{"formula": "LaTeF", "sg": "P-6m2", "xc": "r²SCAN", "remark": "signs depend on the cell's orientation", "electronic contribution to the electro-optic coefficient r22 [pm/V]": -4.92}
{"formula": "Tl3TaS4", "sg": "I-43m", "xc": "r2SCAN and r2SCAN+rVV10", "remark": "signs depend on the cell's orientation", "electronic contribution to the electro-optic coefficient r41 [pm/V]": -0.81}
{"formula": "Sn4OF6", "sg": "P212121", "xc": "r²SCAN", "remark": "signs depend on the cell's orientation", "electronic contribution to the electro-optic coefficient r63 [pm/V]": 0.15, "electronic contribution to the electro-optic coefficient r52 [pm/V]": 0.15, "electronic contribution to the electro-optic coefficient r41 [pm/V]": 0.15}
{"formula": "LiBaB3S6", "sg": "#9", "xc": "r²SCAN", "remark": "signs depend on the cell's orientation", "electronic contribution to the electro-optic coefficient r62 [pm/V]": -1.27, "electronic contribution to the electro-optic coefficient r21 [pm/V]": -1.21, "electronic contribution to the electro-optic coefficient r11 [pm/V]": 0.97, "electronic contribution to the electro-optic coefficient r42 [pm/V]": 0.60, "electronic contribution to the electro-optic coefficient r33 [pm/V]": -0.49, "electronic contribution to the electro-optic coefficient r23 [pm/V]": 0.32}